First-principles data

compound  case  theory  remark  ΔΔE_TS (covered − clean, each vs. gas phase) [eV]
the reaction SiCl4* → SiCl3* + Cl* on Si-terminated IrSi(011) (axes b < a < c) precovered with 7.6 Si per nm²  1.57 nm² cell  optB88-vdW//rev-vdW-DF2  the same calculation in rev-vdW-DF2 missed its lab check on clean surfaces' barriers; the saddle is mainly another motion than the bond's breaking; it binds differently on the clean surface  -0.42
elementary step SiH2I2* → SiH2I* + I* on tetragonal WSi2(112) (Si termination) with N(CH3)2 pre-adsorbed at 4.0 per nm²  1.24 nm² cell  RPBE//rev-vdW-DF2  the barrier may be too high, as the path starts above the reactants' lowest state; the saddle has no imaginary mode on a rigid slab; the layer rearranges into a higher form than its reference, and a lower one may exist; it binds differently on the clean surface  1.92
the reaction NH3* → NH2* + H* on Ru(10-15) precovered with 1.8 PhEt per nm²  1.69 nm² cell, PhEt: ethylbenzene  optB88-vdW//rev-vdW-DF2  the same calculation in rev-vdW-DF2 missed its lab check on clean surfaces' barriers; the clean surface's cell may differ in width  0.56
the reaction MoBr* → Mo* + Br* on Si-terminated Mo3Si(110) precovered with 14.8 Si per nm²  1.35 nm² cell  r²SCAN+rVV10//rev-vdW-DF2  the same calculation in rev-vdW-DF2 missed its lab check on clean surfaces' barriers; the layer has a lower arrangement that the search missed; the surface itself rearranges; the layer rearranges into a higher form than its reference, and a lower one may exist; the top lies below the separated reactants or products  -0.88
the reaction HCOOH* → COOH* + H* on Ir(111) precovered with 1.9 hfac per nm²  1.61 nm² cell, hfac: hexafluoroacetylacetonate  RPBE//rev-vdW-DF2  the clean surface's cell may differ in width  0.28
the reaction (CH3)3CNH2* → CH3C(CH2)(CH3)NH2* + H* on Rh(111) precovered with 1.9 acac per nm²  1.57 nm² cell, acac: acetylacetonate  optB88-vdW//rev-vdW-DF2  the same calculation in rev-vdW-DF2 missed its lab check on clean surfaces' barriers; the clean surface's cell may differ in width  0.05
reaction AlH(CH3)2* → AlH(CH3)* + CH3* on Al-terminated θ-CuAl2(001) precovered with 1.1 iPr-amd per nm²  1.83 nm² cell, iPr-amd: N,N'-diisopropylacetamidinate  optB88-vdW//rev-vdW-DF2  the same calculation in rev-vdW-DF2 missed its lab check on clean surfaces' barriers; the clean surface's cell may differ in width  -0.03
the reaction Si3H8* → SiH3SiH2SiH2* + H* on Co/Si-terminated CoSi(100) precovered with 0.6 iPr-dad per nm²  1.56 nm² cell, iPr-dad: 1,4-diisopropyl-1,4-diazabutadiene  optB88-vdW//rev-vdW-DF2  the same calculation in rev-vdW-DF2 missed its lab check on clean surfaces' barriers; the clean surface's value is doubtful; the clean surface's cell may differ in width  -0.04
MoF6* → MoF5* + F* on Mo(110) precovered with 14.3 Al/nm²  1.12 nm² cell  r²SCAN+rVV10//rev-vdW-DF2  the same calculation in rev-vdW-DF2 missed its lab check on clean surfaces' barriers; the saddle is mainly another motion than the bond's breaking; the clean surface's value is doubtful; it binds differently on the clean surface  -1.31
the reaction Si2H6* + F* → SiH3SiH2* + HF* on Si-terminated MnP-type RhSi(011) (axes b < a < c) precovered with 10.1 F per nm²  1.58 nm² cell  rev-vdW-DF2  this method missed its lab check on clean surfaces' barriers; the layer has a lower arrangement that the search missed; the barrier may be too high, as the path starts above the reactants' lowest state; the surface itself rearranges; the layer rearranges into a lower form than its reference; may include a further rebuilding of the surface; a lower path, on which other bonds change too, may exist; the clean surface was searched harder than the layer; the clean surface's value is doubtful  2.17
the reaction TiCpCl3* → TiCpCl2* + Cl* on Si-terminated C54-TiSi2(111) precovered with 7.3 CH3 per nm²  1.36 nm² cell  r²SCAN+rVV10//rev-vdW-DF2  the same calculation in rev-vdW-DF2 missed its lab check on clean surfaces' barriers; the barrier may be too high, as the path starts above the reactants' lowest state; the surface itself rearranges; counts from the reactant's rearranged layer; the top may be too high, as its layer is in a higher form than the reactant's; may include a further rebuilding of the surface; it binds differently on the clean surface  0.57
H transfer to the surface (SiH3N(CH3)2* → SiH2N(CH3)2* + H*) on the Si-terminated TaSi2(10-12) slab with a preadsorbed I layer of 6.5 atoms nm⁻²  1.53 nm² cell  rev-vdW-DF2  this method missed its lab check on clean surfaces' barriers; the surface itself rearranges; the search may have missed a lower arrangement of the layer; it binds differently on the clean surface  2.84
Al(CH3)3* → Al(CH3)2* + CH3* over Al3Sc(111) terminated by Al and Sc, acac precoverage 2.5 nm⁻²  2.03 nm² cell, acac: acetylacetonate  rev-vdW-DF2  this method missed its lab check on clean surfaces' barriers; the layer rearranges into a higher form than its reference, and a lower one may exist; it binds differently on the clean surface; the clean surface's cell may differ in width  0.57
surface reaction Si2Cl6(ads) → 2 SiCl3(ads) on Ni/Si-terminated NiSi(111) with 1.7 CH2CHCH2 per nm² coadsorbed  1.16 nm² cell  r²SCAN+rVV10//rev-vdW-DF2  the same calculation in rev-vdW-DF2 missed its lab check on clean surfaces' barriers; the layer rearranges into a higher form than its reference, and a lower one may exist; DFT didn't follow the whole path; the clean surface's value is doubtful; it binds differently on the clean surface  0.53
SiH2I2(ads) → SiH2I(ads) + I(ads) on Si-terminated NbSi2(10-12), N(CH3)2-precovered at 3.9 nm⁻²  1.53 nm² cell  RPBE//rev-vdW-DF2  the layer rearranges into a higher form than its reference, and a lower one may exist; only an estimate, as no saddle converged; it binds differently on the clean surface  2.82
TiI4(ads) → TiI3(ads) + I(ads) on Al-terminated Al3Ti(110), C2H5-precovered at 5.7 nm⁻²  1.4 nm² cell  rev-vdW-DF2  this method missed its lab check on clean surfaces' barriers; the saddle has no imaginary mode on a rigid slab; the program warned about an electronic state; the layer rearranges into a higher form than its reference, and a lower one may exist; it binds differently on the clean surface  2.89
reaction SiH3CH3* → SiH2CH3* + H* on Si-terminated PtSi(011) (axes b < a < c) precovered with 3.8 CH3 per nm²  1.58 nm² cell  rev-vdW-DF2  this method missed its lab check on clean surfaces' barriers; it binds differently on the clean surface  0.15
splitting of surface-bound CHCCHCC into surface-bound CCCHCC and H on the Al/Co-terminated (110) face of CoAl already carrying 4.4 adsorbed oxygen atoms per square nanometer  0.91 nm² cell  rev-vdW-DF2  this method missed its lab check on clean surfaces' barriers; counts from the reactant's rearranged layer  0.06
the reaction Ni(dmap)2* → Ni(dmap)* + dmap* on Al/Ni-terminated NiAl(110) precovered with 12.2 Al per nm²  1.64 nm² cell, dmap: 1-dimethylamino-2-propoxide  optB88-vdW//rev-vdW-DF2  the same calculation in rev-vdW-DF2 missed its lab check on clean surfaces' barriers; the clean surface was searched harder than the layer; the saddle is mainly another motion than the bond's breaking; DFT didn't follow the whole path; the clean surface's value is doubtful; further bonds break past the saddle; it binds differently on the clean surface  -0.91
reaction CoCp(CO)2* → Co(CO)2* + (Cp)* on Si-terminated CoSi2(111) precovered with 2.0 (Cp) per nm²  1.49 nm² cell  r²SCAN+rVV10//rev-vdW-DF2  the same calculation in rev-vdW-DF2 missed its lab check on clean surfaces' barriers; the layer rearranges into a higher form than its reference, and a lower one may exist; the search may have missed a lower arrangement of the layer; DFT didn't follow the whole path; the clean surface's value is doubtful  1.14
Cl transfer to the surface (Al(CH3)2Cl* → Al(CH3)2* + Cl*) on the Al-terminated RuAl(100) slab with a preadsorbed F layer of 13.0 atoms nm⁻²  1.07 nm² cell  optB88-vdW//rev-vdW-DF2  the same calculation in rev-vdW-DF2 missed its lab check on clean surfaces' barriers; the layer rearranges into a higher form than its reference, and a lower one may exist; it binds differently on the clean surface  0.05
the reaction MoBr4* → MoBr3* + Br* on Si-terminated tetragonal MoSi2(112) precovered with 8.1 Cl per nm²  1.24 nm² cell  RPBE//rev-vdW-DF2  the layer has a lower arrangement that the search missed; the saddle has no imaginary mode on a rigid slab; the surface itself rearranges; the layer rearranges into a higher form than its reference, and a lower one may exist; may include a further rebuilding of the surface; it binds differently on the clean surface  5.15
reaction H2* → 2 H* on Al/Ir-terminated IrAl(110) precovered with 8.8 Cl per nm²  1.02 nm² cell  RPBE//rev-vdW-DF2  the barrier may be too low, as DFT didn't follow the whole path; the clean surface's value is doubtful; it binds differently on the clean surface  1.81